DFT results

Formula & Space group & System & Method & Doping-optimized n-type power factor at 600 K for a 10 fs scattering time [μW/(cm K²)] & (S²σ)_max for electron doping along the highest-PF axis (CRTA, τ = 10 fs, T = 600 K) [μW/(cm K²)] & n-type PF_best/PF_worst at 600 K and the optimal doping for the best axis & S (p-type, 10²¹ cm⁻³, 600 K, constant τ) [μV/K] & Inertial (conductivity) effective mass at 10²¹ holes/cm³ and 600 K [m0] & Nv*K* (p = 10²¹ cm⁻³, T = 600 K) \\
\hline
Ag3PSe4 & I-42m & temperature: 600, bands: hse06, doping: 21 & Boltzmann transport at a constant relaxation time (r2SCAN's bands fitted to HSE06's, with spin-orbit coupling) & 4.1 & 4.2 & 1.1 & 171 & 1.18 & 5.6 \\